With DFT-r2SCAN, we obtain for the recoil ejection of F from the surface of HF/Ge(100) at a coverage of 1.6 HF per nm² (starting from the clean p(2×2) buckled-dimer surface) (outward normal impulse on an outermost fluorine atom bound to 1 surface germanium atom, 1.28 nm² simulation cell at 0 K) an interatomic distance in the F–Ge bond to the surface before momentum transfer of 1.78 angstrom and a pre-recoil Bader charge QB of the F that receives the kick of -0.68 e.